| Crystal | Space group | System | Functional | Theoretical min. direct gap [eV] |
|---|---|---|---|---|
| ordered NaCl0.5Br0.5 | R-3m, rhombohedral | - | PBE0@PBE | 6.090 |
| Al5BN6 | P3m1 | - | DFT (PBEsol) | 4.132 |
| orthorhombic lanthanum indate | Pnma, orthorhombic | - | DFT (PBEsol) | 2.869 |
| SnAl2ZnO6 | P-3m1, trigonal | -2% (0001) biaxial strain | B3LYP | 0.781 |